Calculated properties

Crystal, System, Theory, Remark, Isotropic component of the ¹⁷⁷Hf hyperfine tensor [MHz], ¹⁷⁷Hf dipolar HFC A_dip (A∥ = A_iso + 2A_dip) [MHz]
monoclinic HfO2, "defect pair of an In dopant on a Hf site and a F dopant on an O site, charge +1, spin 1/2, on the O site with 3 Hf at a mean 2.08 Å, about C1 symmetry, nucleus: Hf with 7 O at 2.04 to 2.26 Å, 2.26 Å from the atom with the most spin", DD-PBE0 on HSE06 geometries, the isotropic part lacks core polarization, -12.8, -0.60